Relaxed structures from a DFT study of Hf on Si's site near the interface of HfO2 on Si(001)

They can include metastable forms and reference structures, such as a clean host or a free molecule. Learned potentials proposed many of the starting structures, and made any amorphous part.

A periodic cell (H8Hf79O180Si207, charge +1, net moment 1 μB), relaxed in HSE06:
474
Lattice="10.8885 10.8885 0 -10.8885 10.8885 0 -0.3885 -0.5417 31.6355" pbc="T T T"
O 1.389 9.327 0.192
O 1.353 20.239 0.184
O 1.21 4.126 0.305
O 1.209 15.003 0.319
Si -3.23 8.36 0.38
Si 7.667 8.38 0.402
Si 0.207 10.443 0.403
Si -5.49 10.706 0.443
Si 0.181 21.363 0.406
Si 5.422 10.721 0.474
Si 2.43 13.934 0.546
Si 2.425 3.058 0.554
Si 0.016 5.181 0.671
Si 2.45 8.202 0.722
Si -5.03 15.843 0.737
Si 5.881 15.811 0.732
Si 0.003 16.054 0.662
Si 2.411 19.105 0.7
Si 7.494 14.027 0.788
Si -3.419 14.055 0.762
Si 1.253 1.303 1.684
Si -1.52 9.428 1.675
Si 9.356 9.468 1.707
Si 1.271 12.169 1.677
Si -1.551 4.026 1.947
Si 4 4.083 1.933
Si -4.172 6.771 1.89
Si 6.726 6.779 1.904
Si -6.935 9.494 1.881
Si 3.984 9.486 1.911
Si -4.321 12.208 1.861
Si 6.586 12.194 1.917
Si -1.56 14.898 1.938
Si 4.021 14.951 1.917
Si 1.202 6.724 1.999
Si 1.165 17.619 1.968
Si -2.841 10.815 3.079
Si -0.127 13.463 3.132
Si -0.136 2.594 3.154
Si -5.585 8.105 3.221
Si -0.222 8.126 3.21
Si 8.051 10.812 3.178
Si -8.32 10.893 3.176
Si 2.586 10.883 3.189
Si 2.648 16.315 3.233
Si -0.235 19.03 3.202
Si 2.651 5.418 3.316
Si -2.818 5.465 3.305
Si 5.327 8.093 3.269
Si -5.653 13.527 3.286
Si 5.248 13.527 3.311
Si -2.812 16.341 3.305
Si 1.212 4.006 4.532
Si -4.2 9.496 4.511
Si 1.205 9.489 4.525
Si -1.494 12.119 4.488
Si 1.272 14.874 4.468
Si 1.172 20.406 4.515
Si 6.721 9.425 4.61
Si -7.005 12.196 4.628
Si 3.916 12.166 4.645
Si 9.38 12.187 4.552
Si -4.249 14.935 4.568
Si 6.649 14.946 4.582
Si 3.934 17.681 4.615
Si -1.485 6.796 4.661
Si 4 6.761 4.691
Si -1.482 17.685 4.654
Si -2.885 13.476 5.807
Si -0.02 16.29 5.827
Si -0.112 5.388 5.931
Si 2.567 8.136 5.936
Si -2.889 8.162 5.943
Si -5.586 10.826 5.899
Si -0.164 10.814 5.912
Si 5.332 10.8 5.941
Si 10.715 10.844 5.924
Si 2.566 13.572 5.94
Si 8.02 13.569 5.912
Si 2.537 19.053 5.904
Si 2.526 2.682 5.951
Si 5.286 16.301 5.952
Si 5.386 5.382 6.061
Si 8.015 8.032 6.076
Si -1.456 14.881 6.971
Si 1.218 12.172 7.246
Si 1.164 1.327 7.289
Si -1.511 4.049 7.265
Si 3.89 4.048 7.301
Si -4.246 6.794 7.285
Si 1.216 6.765 7.306
Si 3.984 9.429 7.296
Si -6.969 9.496 7.261
Si -1.527 9.497 7.31
Si 9.359 9.506 7.31
Si -4.246 12.203 7.266
Si 6.655 12.211 7.289
Si 3.917 14.94 7.308
Si 1.222 17.661 7.287
Si -4.018 17.41 7.56
Si -0.177 2.699 8.647
Si -2.868 5.428 8.607
Si -5.63 8.135 8.631
Si 2.596 10.826 8.614
Si -8.335 10.862 8.604
Si -5.689 13.502 8.621
Si -0.149 13.572 8.555
Si -0.11 19.081 8.632
Si 2.558 5.414 8.693
Si 5.357 8.027 8.659
Si -0.173 8.124 8.656
Si -2.905 10.861 8.655
Si 7.997 10.86 8.681
Si 5.286 13.574 8.652
Si 2.568 16.319 8.668
Hf -2.143 15.563 9.317
Si -1.532 1.36 10.012
Si 1.168 4.05 10.029
Si -4.23 4.089 9.963
Si -6.952 6.785 10.028
Si -1.537 6.761 10.013
Si 3.902 6.805 10.039
Si -9.654 9.534 9.987
Si -4.292 9.495 10.006
Si 1.193 9.524 9.97
Si 6.577 9.513 10.015
Si -7.042 12.188 10.009
Si 3.871 12.231 9.991
Si -1.558 12.287 9.967
Si -4.527 14.994 9.967
Si 1.142 14.971 9.99
Si -1.52 17.912 10.057
Si -0.141 0.004 11.334
Si -2.878 2.761 11.339
Si -2.95 8.097 11.343
Si -8.32 8.169 11.35
Si -0.152 10.921 11.312
Si -2.934 13.673 11.33
Si 2.518 2.68 11.391
Si -5.586 5.405 11.363
Si -0.178 5.417 11.399
Si 2.529 8.18 11.365
Si 7.9 8.186 11.431
Si -5.68 10.847 11.36
Si 5.203 10.878 11.374
Si 2.505 13.585 11.367
Si -0.181 16.382 11.399
Si 5.194 5.441 11.455
Si -1.556 9.523 12.555
Si 9.342 9.553 12.626
Si -4.359 12.331 12.61
Si 6.565 12.337 12.612
Si 1.216 6.787 12.715
Si 3.913 14.938 12.69
Si 1.249 17.701 12.726
Si 1.173 1.334 12.793
Si 3.863 4.038 12.758
Si -1.539 4.073 12.786
Si -4.273 6.743 12.79
Si 6.598 6.755 12.813
Si -7.016 9.496 12.787
Si 3.859 9.509 12.776
Si 1.171 12.235 12.77
Si -1.561 14.997 12.762
Si -2.919 10.962 13.781
Si 7.967 10.984 13.831
Si -0.223 8.176 13.934
Si -0.218 19.057 13.954
Si 2.592 5.434 14.113
Si -5.677 8.096 14.127
Si 5.191 8.114 14.141
Si -5.647 13.61 14.127
Si -0.151 13.64 14.133
Si 5.244 13.602 14.104
Si 2.635 16.312 14.077
Si -0.149 2.743 14.166
Si -2.907 5.388 14.192
Si -8.362 10.87 14.184
Si 2.518 10.88 14.177
Si -2.919 16.289 14.202
Si -4.234 9.624 15.127
Si 6.657 9.62 15.145
Si -1.667 1.36 15.32
Si -1.669 12.237 15.273
Si -1.445 6.797 15.389
Si -9.785 9.434 15.422
Si 1.093 9.44 15.405
Si -1.438 17.678 15.402
Si 1.265 4.112 15.523
Si -6.947 12.208 15.544
Si 3.942 12.213 15.532
Si 1.283 15.003 15.485
Si -4.323 4.046 15.573
Si -6.981 6.738 15.612
Si 3.896 6.742 15.624
Si -4.318 14.935 15.587
Si -2.802 8.376 16.413
Si 8.086 8.368 16.425
Si -0.586 10.622 16.542
Si 1.958 7.641 16.637
Si 10.303 10.616 16.554
Si 1.969 18.516 16.637
Si 0.302 5.892 16.712
Si -5.359 10.896 16.735
Si 5.525 10.897 16.738
Si 0.315 16.766 16.703
Si -3.229 13.202 16.758
Si 7.644 13.215 16.778
Si 2.884 2.98 16.873
Si 2.886 13.865 16.861
Si 5.115 5.222 17.093
Si 5.118 16.106 17.084
O -1.738 9.516 17.175
O 9.156 9.503 17.185
O -3.938 7.693 17.304
O 6.956 7.675 17.317
O -4.271 12.021 17.288
O 6.6 12.029 17.3
O 4.006 4.033 17.529
O 4 14.924 17.521
O -5.907 9.924 17.947
O 4.974 9.924 17.947
H -2.525 13.736 17.947
O -0.307 0.42 18.017
H -2.576 2.885 17.977
H 2.161 8.08 18.034
O -0.314 11.319 18.004
H 2.182 18.936 18.039
O -0.055 5.447 18.217
O 2.315 13.209 18.236
O -0.042 16.305 18.204
O 2.327 2.316 18.251
O -5.178 5.77 18.504
O 5.709 5.767 18.514
Hf -4.922 8.007 19.033
Hf 5.967 8.007 19.04
Hf -1.668 10.235 19.3
Hf 9.22 10.233 19.308
O -3.17 8.975 19.401
O 7.719 8.974 19.404
Hf 0.991 12.293 19.449
Hf 0.992 1.404 19.456
O -9.219 10.306 19.536
O 1.666 10.307 19.529
O -6.987 7.906 19.57
O 3.901 7.904 19.57
Hf -7.215 10.014 19.706
Hf 3.67 10.012 19.704
O -0.321 2.844 19.777
O -0.323 13.73 19.777
O -2.321 6.144 19.855
O -2.813 11.783 19.883
O 8.076 11.783 19.884
O -6.561 11.962 19.945
O 4.322 11.963 19.942
O -2.316 17.033 19.853
Hf -0.783 4.86 19.968
O -4.918 13.907 20.046
O 5.967 13.906 20.045
Hf -0.78 15.746 19.962
Hf -6.945 14.066 20.236
Hf 3.939 14.069 20.234
O -0.784 8.754 20.301
O -0.782 19.64 20.307
O 2.485 4.571 20.491
Hf -4.062 4.957 20.458
O 2.482 15.462 20.489
Hf -4.059 15.844 20.461
O -5.399 9.733 20.608
O 5.489 9.735 20.606
O -2.386 3.777 20.657
O -4.376 7.124 20.731
O 6.515 7.123 20.736
O -2.384 14.665 20.656
O -0.406 0.384 20.771
O -0.405 11.272 20.765
Hf -4.646 11.785 20.783
Hf 6.238 11.791 20.778
O 2.086 12.88 21.05
O 2.088 1.988 21.056
O 4.815 5.064 21.062
Hf 3.334 6.625 21.138
O 4.813 15.953 21.058
Hf 3.334 17.515 21.137
Hf -2.512 7.851 21.167
Hf -2.51 18.739 21.172
Hf -1.683 2.01 21.379
Hf -1.681 12.898 21.378
O 0.341 5.282 21.541
Hf -10.037 9.584 21.473
Hf 0.848 9.584 21.469
O 0.338 16.171 21.539
O 1.515 7.653 21.574
O -7.948 10.08 21.627
O 2.936 10.082 21.623
O 1.516 18.54 21.577
O -3.271 9.893 21.886
O 7.621 9.888 21.886
O -3.575 12.82 22.193
O 7.311 12.82 22.19
O 4.039 13.778 22.249
Hf 1.655 3.819 22.287
O -6.47 7.679 22.321
O 4.417 7.683 22.321
O -6.847 13.777 22.253
Hf 1.653 14.709 22.285
O -1.75 6.362 22.418
O -1.751 17.25 22.422
O -3.989 4.944 22.5
O -3.988 15.832 22.503
O -0.226 2.825 22.554
O -5.652 11.357 22.644
O 5.237 11.358 22.64
O -0.226 13.714 22.553
Hf -7.699 11.757 22.745
Hf 3.189 11.758 22.741
O -0.701 8.745 22.846
Hf -5.189 9.117 22.756
Hf 5.7 9.117 22.755
O 3.037 5.45 22.933
O 3.034 16.338 22.932
O -0.701 19.633 22.851
Hf 0.158 6.774 22.998
Hf 0.157 17.663 23
O -3.471 7.967 23.239
O 7.417 7.967 23.246
Hf -5.874 15.43 23.233
Hf 5.012 15.431 23.23
O -9.807 10.652 23.258
O 1.081 10.651 23.257
O -1.652 11.653 23.393
O 9.231 11.656 23.397
O 2.033 2.264 23.672
Hf -2.27 9.759 23.714
Hf 8.619 9.758 23.717
O 2.033 13.152 23.668
Hf -3.045 6.013 24.022
Hf -3.047 16.902 24.026
Hf 0.208 1.484 24.087
O 0.868 5.052 24.058
Hf -4.115 12.382 24.104
Hf 0.209 12.374 24.086
Hf 6.777 12.383 24.103
O 0.866 15.941 24.059
O 1.634 7.737 24.343
O 1.633 18.626 24.347
O -4.21 10.361 24.424
O 6.676 10.362 24.422
O -4.925 14.135 24.415
O 5.958 14.132 24.408
O -5.144 5.997 24.517
O 5.741 5.997 24.52
O -7.58 10.639 24.492
O 3.313 10.639 24.489
O -0.951 6.653 24.839
O -5.909 8.592 24.755
O 4.982 8.589 24.757
O -0.953 17.544 24.842
Hf 2.616 6.004 24.947
Hf 2.614 16.892 24.95
O 3.67 4.259 25.086
O 3.672 15.15 25.086
O -2.335 4.42 25.223
O -2.335 15.31 25.225
Hf -9.225 9.586 25.264
Hf 1.666 9.588 25.254
O 0.254 2.861 25.543
O 0.253 13.751 25.542
O -5.755 12.222 25.605
O 5.139 12.22 25.608
O -2.022 9.613 25.703
O 8.863 9.613 25.705
Hf -0.367 4.804 25.771
O -3.227 7.048 25.842
O -10.152 11.297 25.789
O 0.739 11.297 25.787
O -2.897 12.406 25.766
O 7.991 12.405 25.769
Hf -0.366 15.695 25.772
O -3.229 17.933 25.85
Hf -6.096 10.272 25.895
Hf 4.799 10.271 25.892
Hf -5.202 7.257 26.102
Hf 5.686 7.257 26.11
Hf -6.491 13.896 26.394
Hf 4.402 13.896 26.392
O 1.419 5.659 26.544
O -7.221 6.833 26.49
O 3.665 6.831 26.492
O 1.421 16.553 26.549
Hf -1.466 7.772 26.567
Hf -1.467 18.662 26.571
O 0.355 8.721 26.722
O 0.351 19.612 26.73
O -7.824 9.492 26.781
O 3.069 9.489 26.775
Hf -3.066 3.286 26.868
O -4.925 4.177 26.906
Hf -3.072 14.177 26.865
O -4.934 15.067 26.91
O -4.655 9.189 27.05
O 6.233 9.189 27.052
O 2.53 2.695 27.345
Hf -2.855 10.753 27.314
Hf 8.032 10.757 27.318
O 2.53 13.585 27.337
Hf 0.502 1.828 27.361
O -1.087 3.392 27.365
Hf 0.503 12.716 27.358
O -1.092 14.277 27.363
O -0.975 5.994 27.516
O -0.978 16.882 27.514
O -1.044 0.495 27.866
O -6.371 11.195 27.948
O -1.044 11.383 27.866
O 4.518 11.195 27.954
O -3.759 12.583 28.033
O 7.136 12.588 28.04
Hf 2.339 6.643 28.115
O -4.766 6.727 28.116
O 6.116 6.731 28.13
Hf 2.351 17.544 28.121
O -1.968 8.903 28.209
O 8.916 8.902 28.215
O 1.455 11.102 28.546
O -9.436 11.103 28.552
O -3.04 4.325 28.748
O 3.691 5.274 28.685
Hf -0.049 9.718 28.678
O -3.048 15.212 28.745
O 3.697 16.17 28.693
Hf -0.053 20.61 28.69
Hf -7.752 9.923 28.793
Hf 3.136 9.916 28.777
O -6.136 13.827 28.776
O 4.751 13.829 28.761
Hf -5.016 4.878 28.888
Hf -5.021 15.767 28.894
Hf -0.777 4.626 29.032
O 1.666 8.444 28.976
O -9.229 8.453 28.986
Hf -0.773 15.512 29.024
O 0.552 2.971 29.093
O 0.556 13.862 29.086
Hf 2.527 3.605 29.165
O 1.222 5.351 29.188
Hf -4.515 8.475 29.174
Hf 6.39 8.479 29.187
O -3.929 10.434 29.181
O 6.961 10.439 29.181
Hf 2.531 14.498 29.155
O 1.225 16.245 29.185
O -6.49 8.454 29.262
O 4.418 8.486 29.293
Hf -5.229 12.041 29.277
Hf 5.658 12.043 29.283
O -3.403 7.344 30.488
O 7.506 7.363 30.512
O -0.623 10.201 30.524
O 10.237 10.228 30.526
O -6.404 10.869 30.673
O 4.523 10.911 30.718
O 2.786 13.313 30.745
O -5.475 4.799 30.811
O -8.097 13.31 30.758
O -5.497 15.724 30.816
O -1.07 5.113 30.936
H -3.589 13.175 30.922
O -1.084 15.974 30.926
H 7.324 13.128 30.954
H 2.713 6.983 31.203
H 2.67 17.888 31.179
O -4.764 9.014 31.611
O 6.138 9.029 31.627

A periodic cell (H8Hf79O180Si207), relaxed in HSE06:
474
Lattice="10.8885 10.8885 0 -10.8885 10.8885 0 -0.3885 -0.5417 31.6355" pbc="T T T"
O 1.334 9.348 0.169
O 1.314 20.217 0.194
O 1.157 4.109 0.299
O 1.174 15.019 0.316
Si -3.274 8.359 0.381
Si 7.628 8.382 0.404
Si 0.157 10.468 0.393
Si -5.541 10.694 0.434
Si 5.366 10.717 0.446
Si 0.149 21.348 0.416
Si 2.382 3.051 0.549
Si 2.394 13.952 0.555
Si -0.047 5.162 0.65
Si 2.386 8.213 0.697
Si -5.072 15.844 0.735
Si 5.823 15.842 0.733
Si -0.036 16.063 0.668
Si 2.366 19.087 0.729
Si -3.463 14.054 0.765
Si 7.434 14.058 0.768
Si 1.216 1.293 1.692
Si -1.571 9.442 1.663
Si 9.316 9.46 1.721
Si 1.227 12.188 1.679
Si -1.599 4.013 1.949
Si 3.951 4.085 1.924
Si 1.108 6.734 1.943
Si -4.214 6.781 1.905
Si 6.681 6.784 1.899
Si -6.976 9.486 1.893
Si 3.921 9.501 1.881
Si -4.373 12.202 1.85
Si 6.527 12.219 1.872
Si -1.601 14.903 1.938
Si 3.964 14.979 1.935
Si 1.108 17.616 2.005
Si -2.892 10.812 3.077
Si 8.005 10.86 3.131
Si -0.176 13.469 3.144
Si -0.177 2.581 3.165
Si 2.54 5.425 3.242
Si -5.63 8.104 3.246
Si -0.276 8.139 3.195
Si 5.263 8.111 3.229
Si -8.359 10.884 3.192
Si 2.54 10.897 3.183
Si -0.292 19.018 3.248
Si -2.853 5.465 3.306
Si -5.699 13.523 3.28
Si 5.209 13.545 3.299
Si -2.863 16.342 3.303
Si 2.576 16.312 3.285
Si 1.176 4.002 4.532
Si -4.237 9.495 4.527
Si 1.143 9.511 4.513
Si 6.64 9.511 4.525
Si -1.546 12.119 4.485
Si 1.187 14.875 4.528
Si 1.136 20.392 4.539
Si 3.851 6.793 4.577
Si -7.036 12.188 4.638
Si 3.864 12.201 4.632
Si 9.343 12.17 4.567
Si -4.284 14.928 4.559
Si 6.618 14.947 4.585
Si 3.887 17.677 4.646
Si -1.517 6.798 4.658
Si -1.552 17.656 4.702
Si -2.927 13.463 5.816
Si -0.138 5.393 5.929
Si 5.172 5.377 5.878
Si 2.502 8.162 5.917
Si -5.619 10.822 5.921
Si -0.198 10.836 5.923
Si 5.278 10.844 5.929
Si 7.996 13.572 5.917
Si -0.156 16.216 5.948
Si 2.48 19.033 5.945
Si 2.502 2.679 5.962
Si 7.907 8.149 5.975
Si -2.911 8.163 5.95
Si 10.678 10.815 5.953
Si 2.518 13.573 5.969
Si 5.262 16.297 5.965
Si 6.343 6.858 7.225
Si -1.474 14.643 7.176
Si 1.145 1.313 7.299
Si -1.526 4.048 7.27
Si 3.884 4.035 7.314
Si -4.263 6.792 7.294
Si 1.194 6.768 7.304
Si -6.999 9.483 7.279
Si -1.545 9.498 7.315
Si 3.867 9.528 7.27
Si 9.318 9.465 7.35
Si -4.274 12.202 7.284
Si 1.176 12.188 7.291
Si 6.632 12.215 7.292
Si 3.895 14.937 7.32
Si 1.161 17.627 7.337
Hf -2.386 16.796 8.143
Si -2.878 5.428 8.615
Si -5.636 8.136 8.649
Si -8.309 10.895 8.626
Si 2.541 10.866 8.629
Si -0.181 2.703 8.652
Si 2.557 5.425 8.682
Si -0.182 8.128 8.66
Si 5.163 8.206 8.675
Si -2.9 10.867 8.67
Si 7.978 10.866 8.688
Si -0.126 13.52 8.68
Si 5.271 13.572 8.665
Si -5.523 13.667 8.658
Si 2.556 16.301 8.701
Si -0.178 19.017 8.735
Si -4.012 15.199 9.748
Si -1.53 1.357 10.016
Si 1.183 4.05 10.027
Si -4.234 4.084 9.973
Si -6.954 6.78 10.041
Si -1.537 6.758 10.019
Si -9.648 9.532 10
Si -4.289 9.502 10.013
Si 1.205 9.5 9.987
Si 6.594 9.499 10.025
Si -1.538 12.238 10.027
Si 3.885 12.209 10.011
Si -6.946 12.269 9.977
Si 1.185 14.932 10.044
Si 3.924 6.776 10.052
Si -1.432 17.721 10.31
Si -0.127 0.01 11.341
Si -2.875 2.758 11.346
Si 5.396 5.397 11.286
Si -0.137 10.878 11.34
Si -2.876 13.738 11.256
Si 2.571 2.696 11.376
Si -5.583 5.399 11.379
Si -0.166 5.415 11.398
Si -2.944 8.098 11.351
Si -8.31 8.163 11.375
Si 2.552 8.155 11.371
Si 7.929 8.166 11.442
Si -5.645 10.89 11.365
Si 5.225 10.858 11.388
Si 2.547 13.564 11.401
Si -0.071 16.285 11.511
Si -1.538 9.496 12.584
Si 9.361 9.552 12.63
Si 6.581 12.326 12.626
Si -4.277 12.379 12.566
Si 3.991 4.065 12.661
Si 1.238 6.773 12.722
Si 3.941 14.925 12.723
Si 1.214 1.345 12.775
Si -1.522 4.068 12.784
Si -4.262 6.739 12.795
Si 6.618 6.734 12.802
Si -6.988 9.516 12.774
Si 3.877 9.489 12.788
Si 1.191 12.213 12.79
Si -1.52 14.944 12.793
Si 1.309 17.674 12.783
Si -2.898 10.972 13.77
Si 7.994 10.982 13.84
Si -0.203 8.151 13.952
Si -0.188 19.05 13.957
Si 2.678 5.419 14.055
Si -5.658 8.106 14.129
Si 5.22 8.093 14.137
Si -5.603 13.605 14.094
Si 5.271 13.589 14.128
Si 2.692 16.307 14.131
Si -0.115 2.741 14.154
Si -2.891 5.38 14.194
Si -8.339 10.874 14.18
Si 2.542 10.865 14.191
Si -0.122 13.618 14.168
Si -2.882 16.273 14.195
Si -4.202 9.628 15.122
Si 6.679 9.608 15.143
Si -1.634 1.362 15.319
Si -1.644 12.215 15.288
Si -1.426 6.777 15.402
Si -9.761 9.437 15.421
Si 1.117 9.423 15.416
Si -1.414 17.67 15.401
Si 1.331 4.11 15.479
Si -6.912 12.215 15.526
Si 1.315 14.991 15.513
Si -4.294 4.036 15.587
Si -6.935 6.745 15.644
Si 3.925 6.726 15.617
Si 3.963 12.202 15.555
Si -4.291 14.926 15.58
Si -2.782 8.368 16.413
Si 8.113 8.359 16.423
Si -0.565 10.604 16.548
Si 1.985 7.618 16.633
Si 10.327 10.612 16.553
Si 1.995 18.518 16.639
Si 0.337 5.867 16.692
Si -5.337 10.893 16.729
Si 5.555 10.886 16.742
Si 0.341 16.767 16.707
Si -3.209 13.193 16.758
Si 7.678 13.206 16.784
Si 2.916 2.972 16.865
Si 2.918 13.867 16.887
Si 5.144 5.206 17.091
Si 5.156 16.105 17.099
O -1.714 9.498 17.19
O 9.177 9.501 17.189
O -3.922 7.693 17.309
O 6.985 7.669 17.323
O -4.254 12.014 17.299
O 6.637 12.014 17.303
O 4.033 4.021 17.548
O 4.038 14.923 17.552
O -5.893 9.924 17.947
H -2.512 13.733 17.95
O -0.295 0.42 18.02
H -2.546 2.869 17.988
H 2.187 8.044 18.035
O 5.006 9.915 17.961
O -0.293 11.311 18.011
H 2.186 18.946 18.042
O 2.34 2.314 18.243
O -0.024 5.403 18.195
O -0.021 16.319 18.215
O 2.363 13.222 18.281
O -5.133 5.761 18.522
O 5.733 5.761 18.515
Hf -4.906 8.009 19.032
Hf 5.982 8.002 19.029
Hf -1.656 10.236 19.3
Hf 9.231 10.232 19.303
Hf 1.003 1.402 19.446
O -3.16 8.979 19.408
O 7.726 8.976 19.41
O -9.207 10.305 19.535
O 1.682 10.306 19.535
Hf 1.002 12.291 19.45
O -6.971 7.903 19.571
O 3.915 7.901 19.573
Hf -7.203 10.012 19.699
Hf 3.686 10.008 19.707
O -0.309 2.839 19.779
O -0.31 13.73 19.779
Hf -0.768 4.858 19.95
O -2.3 6.151 19.852
O -2.801 11.783 19.889
O 8.085 11.781 19.886
O -6.555 11.962 19.944
O 4.33 11.959 19.949
O -2.304 17.034 19.859
O 5.971 13.904 20.048
Hf -0.767 15.747 19.96
O -4.91 13.905 20.051
Hf -6.939 14.068 20.22
Hf 3.94 14.066 20.214
O -0.771 8.756 20.302
O -0.774 19.641 20.308
Hf -4.053 4.96 20.448
O 2.492 4.572 20.486
O 2.486 15.46 20.491
Hf -4.051 15.846 20.455
O -2.377 3.778 20.64
O -5.39 9.738 20.61
O 5.496 9.737 20.62
O -4.361 7.126 20.734
O 6.524 7.122 20.734
O -2.375 14.665 20.653
O -0.395 0.384 20.768
O -0.394 11.274 20.768
Hf -4.639 11.792 20.781
Hf 6.248 11.794 20.778
O 4.822 5.065 21.057
Hf 3.343 6.625 21.135
O -8.793 12.877 21.052
O 2.09 12.873 21.059
O 4.818 15.955 21.051
Hf 3.342 17.515 21.136
Hf -2.499 7.853 21.168
Hf -2.504 18.739 21.171
Hf -1.672 2.013 21.369
Hf -1.672 12.9 21.377
O 0.346 5.282 21.532
Hf -10.028 9.585 21.469
Hf 0.859 9.585 21.47
O 0.345 16.17 21.543
O 1.523 7.652 21.574
O -7.938 10.08 21.624
O 2.947 10.08 21.629
O 1.522 18.54 21.578
O -3.263 9.894 21.89
O 7.626 9.89 21.892
O -3.566 12.822 22.196
O 7.324 12.825 22.188
O -6.845 13.78 22.244
O 4.038 13.783 22.243
Hf 1.662 3.819 22.278
O -6.461 7.679 22.32
O 4.426 7.677 22.323
Hf 1.664 14.707 22.285
O -1.745 6.36 22.419
O -1.746 17.251 22.426
O -3.985 4.946 22.495
O -3.984 15.831 22.503
O -0.22 2.828 22.551
O -5.645 11.363 22.644
O 5.246 11.37 22.644
O -0.217 13.714 22.556
Hf -7.693 11.759 22.738
Hf 3.198 11.764 22.737
O -0.698 8.742 22.845
Hf -5.182 9.119 22.752
Hf 5.706 9.118 22.754
O 3.04 5.449 22.93
O 3.041 16.34 22.932
O -0.695 19.634 22.854
Hf 0.163 6.772 22.994
Hf 0.163 17.663 23
O -3.466 7.967 23.242
O 7.42 7.966 23.246
Hf -5.872 15.429 23.225
Hf 5.018 15.429 23.221
O 1.083 10.649 23.261
O -9.801 10.655 23.252
O -1.646 11.654 23.399
O 9.24 11.654 23.395
O 2.04 2.265 23.668
Hf -2.265 9.76 23.714
Hf 8.624 9.76 23.716
O 2.041 13.152 23.675
Hf -3.044 6.014 24.017
Hf -3.045 16.902 24.026
Hf 0.215 1.486 24.079
O 0.87 5.052 24.055
Hf -4.113 12.38 24.104
Hf 0.216 12.374 24.087
Hf 6.775 12.382 24.095
O 0.871 15.941 24.063
O 1.637 7.737 24.343
O 1.636 18.625 24.348
O -4.207 10.36 24.422
O 6.677 10.361 24.424
O -4.933 14.13 24.412
O 5.971 14.136 24.402
O -5.144 5.996 24.513
O 5.743 5.993 24.521
O -7.58 10.639 24.491
O 3.315 10.637 24.484
O -0.948 6.654 24.837
O -5.907 8.593 24.754
O 4.981 8.589 24.758
O -0.95 17.542 24.844
Hf 2.616 6.003 24.945
Hf 2.617 16.89 24.95
O 3.668 4.258 25.083
O 3.672 15.146 25.085
O -2.335 4.421 25.218
O -2.336 15.31 25.231
Hf -9.227 9.586 25.262
Hf 1.668 9.589 25.255
O 0.257 2.862 25.538
O 0.253 13.751 25.545
O -5.754 12.216 25.608
O 5.132 12.226 25.599
O -2.026 9.612 25.705
O 8.862 9.612 25.706
Hf -0.367 4.804 25.765
O -3.225 7.046 25.841
O -10.158 11.295 25.784
O 0.745 11.299 25.791
O -2.902 12.403 25.772
O 7.987 12.401 25.764
Hf -0.364 15.696 25.775
O -3.229 17.934 25.847
Hf -6.103 10.268 25.896
Hf 4.796 10.274 25.889
Hf -5.2 7.254 26.097
Hf 5.685 7.256 26.106
Hf -6.494 13.893 26.387
Hf 4.39 13.893 26.394
O 1.418 5.661 26.544
O -7.22 6.837 26.487
O 3.664 6.832 26.49
Hf -1.464 7.772 26.566
O 1.422 16.558 26.552
Hf -1.467 18.662 26.571
O 0.354 8.723 26.72
O 0.348 19.614 26.73
O -7.834 9.496 26.781
O 3.067 9.495 26.775
Hf -3.078 3.284 26.854
O -4.939 4.172 26.907
Hf -3.071 14.171 26.869
O -4.936 15.056 26.913
O -4.661 9.184 27.053
O 6.233 9.189 27.052
O 2.529 2.689 27.34
Hf -2.859 10.744 27.32
Hf 8.026 10.752 27.313
O 2.527 13.586 27.344
Hf 0.494 1.823 27.353
O -1.098 3.383 27.354
Hf 0.5 12.717 27.361
O -1.093 14.279 27.367
O -0.979 5.99 27.508
O -0.98 16.883 27.516
O -1.053 0.493 27.865
O -6.376 11.188 27.95
O 4.516 11.199 27.943
O -1.048 11.384 27.861
O -3.763 12.574 28.041
O 7.123 12.582 28.029
Hf 2.342 6.648 28.116
O -4.768 6.72 28.111
O 6.12 6.723 28.124
Hf 2.36 17.555 28.124
O -1.963 8.903 28.209
O 8.911 8.899 28.215
O 1.453 11.105 28.549
O -9.447 11.103 28.551
O -3.051 4.318 28.735
O 3.687 5.269 28.677
Hf -0.051 9.722 28.682
O -3.053 15.207 28.748
O 3.695 16.167 28.679
Hf -0.064 20.609 28.696
Hf -7.764 9.928 28.803
Hf 3.137 9.923 28.787
O -6.142 13.82 28.785
O 4.747 13.828 28.778
Hf -5.021 4.875 28.891
Hf -5.025 15.762 28.894
Hf -0.783 4.617 29.016
O -9.244 8.459 28.995
O 1.66 8.451 28.978
Hf -0.771 15.518 29.028
O 0.548 2.971 29.079
O 0.553 13.868 29.089
Hf 2.522 3.602 29.159
O 1.217 5.352 29.187
O -6.529 8.419 29.233
Hf -4.549 8.466 29.175
Hf 6.376 8.475 29.18
O -3.945 10.42 29.189
O 6.952 10.435 29.186
Hf 2.526 14.505 29.162
O 1.227 16.253 29.187
O 4.401 8.46 29.264
Hf -5.234 12.035 29.279
Hf 5.655 12.043 29.278
O -3.44 7.337 30.491
O 7.482 7.368 30.515
O -0.66 10.236 30.512
O 10.217 10.221 30.533
O -6.455 10.839 30.651
O 4.465 10.879 30.67
O -5.516 4.833 30.81
O -8.132 13.308 30.755
O 2.768 13.331 30.762
O -5.518 15.728 30.813
O -1.131 5.077 30.91
H -3.631 13.184 30.922
H 7.268 13.177 30.928
O -1.103 15.994 30.924
H 2.656 7 31.18
H 2.618 17.849 31.216
O -4.818 9.001 31.596
O 6.095 9.027 31.619
